Simulation summary

compound & case & method & remark & result \\
\hline
near-interface O vacancy with added NH, for a-HfO$_2$ on a-InGa$_3$Zn$_2$O$_8$ & 0.7 Å deep in a-InGa$_3$Zn$_2$O$_8$, measured from interface 1 & HISS & one site in one model; not checked against measurements & E$_b$ (positive if bound) relative to an isolated NH radical at fixed charge 0 4.48 eV; binding energy relative to an isolated NH radical (positive if bound) with the Fermi level at the conduction band minimum of amorphous InGa$_3$Zn$_2$O$_8$ 4.48 eV \\
near-interface O vacancy with added NH, for a-Al$_2$O$_3$ on a-InGaZnO$_4$ & 6.4 Å deep in a-InGaZnO$_4$, measured from interface 1 & r2SCAN & one site in one model; the defect moves or rebonds away from this site; a lower structure may be missing; not checked against measurements & binding energy relative to an isolated NH radical (positive if bound) with the Fermi level at the conduction band minimum of amorphous InGaZnO$_4$ 2.42 eV \\
an O vacancy with added NH near the interface of amorphous SiO2 on amorphous InGaZnO4 (model 2) & 0.5 Å into the amorphous InGaZnO4 from interface 1 & r2SCAN & one site in one model; includes a wider rearrangement of the stack; a lower structure may be missing; not checked against measurements & NH binding energy referenced to the free radical (E$_F$ at the valence band edge E$_V$ of amorphous InGaZnO$_4$, positive if favorable) 2.28 eV; energy gained on binding a free NH radical with the Fermi energy at midgap in amorphous InGaZnO$_4$ 3.51 eV; binding energy relative to an isolated NH radical (positive if bound) with the Fermi level at the conduction band minimum of amorphous InGaZnO$_4$ 5.02 eV \\
near-interface O vacancy with added NH, for a-HfO$_2$ on a-In$_2$O$_3$ & 0.6 Å deep in a-In$_2$O$_3$, measured from interface 1 & HISS & one site in one model; a lower structure may be missing; includes a wider rearrangement of the stack; not checked against measurements & E$_b$ (positive if bound) relative to an isolated NH radical at fixed charge +2 2.80 eV \\
near-interface O vacancy with added NH, for a-HfO$_2$ on a-In$_3$GaZn$_2$O$_8$ & 0.5 Å deep in a-In$_3$GaZn$_2$O$_8$, measured from interface 1 & HISS & one site in one model; not checked against measurements & E$_b$ (positive if bound) relative to an isolated NH radical at fixed charge 0 4.73 eV; binding energy relative to an isolated NH radical (positive if bound) with the Fermi level at the conduction band minimum of amorphous In$_3$GaZn$_2$O$_8$ 4.73 eV \\
near-interface O vacancy with added NH, for a-HfO$_2$ on a-InGaZn$_4$O$_7$ & 0.6 Å deep in a-InGaZn$_4$O$_7$, measured from interface 1 & r2SCAN & one site in one model; a nearby site is lower; a lower state of another sort isn't counted; includes a wider rearrangement of the stack; a lower structure may be missing; the passivant doesn't stay bonded at the defect; not checked against measurements & E$_b$ (positive if bound) relative to an isolated NH radical at fixed charge +2 1.90 eV; NH binding energy referenced to the free radical (E$_F$ at the valence band edge E$_V$ of amorphous InGaZn$_4$O$_7$, positive if favorable) 3.40 eV \\
near-interface O vacancy with added NH, for a-Al$_2$O$_3$ on a-InGaZn$_4$O$_7$ & 0.2 Å deep in a-Al$_2$O$_3$, measured from interface 1 & HISS & one site in one model; a nearby site is lower; a lower state of another sort isn't counted; the passivant doesn't stay bonded at the defect; not checked against measurements & E$_b$ (positive if bound) relative to an isolated NH radical at fixed charge +1 3.97 eV \\